DFT-r2SCAN gives tetragonal YZr₄N₅ [#87] a root-mean-square Fermi velocity of 8.75 10⁵ m/s, a plasma frequency along a of 6.67 eV, a plasma frequency along b of 6.67 eV and a plasma frequency along c of 7.45 eV.
DFT-r2SCAN gives tetragonal Y₂Mg₃ [#139] a root-mean-square Fermi velocity of 5.66 10⁵ m/s, a plasma frequency along a of 3.95 eV, a plasma frequency along b of 3.95 eV and a plasma frequency along c of 2.90 eV.